{"formula": "a-HfO2 with an OH site density of 6.7 sites/nm²", "case": "reaction C6H15Si* + H2O → C6H16OSi + H* at a full inhibitor layer of butyl(dimethylamino)dimethylsilane (bound by SiMe2(nBu)(NMe2) + H* → SiC6H15* + C2H7N; 2.5 per nm²), 1.19 nm² slab cell, gas phase at 10 Pa", "xc": "transition-state theory on optB88-vdW//r2SCAN+rVV10", "remark": "r2SCAN+rVV10 missed its lab check on layers' densities and losses; one patch of a glass that a learned potential made; other bonds change too; the loss may only thin the layer; the saddle may be that of another motion; with estimated vibrations", "base-10 logarithm of the per-site net rate in s⁻¹ at 150 °C, assuming no competing reactions": -7.2, "base-10 logarithm of the per-site net rate in s⁻¹ at 250 °C, assuming no competing reactions": -4.2, "base-10 logarithm of the per-site net rate in s⁻¹ at 350 °C, assuming no competing reactions": -2.3, "base-10 logarithm of the per-site net rate in s⁻¹ at 450 °C, assuming no competing reactions": -1.1}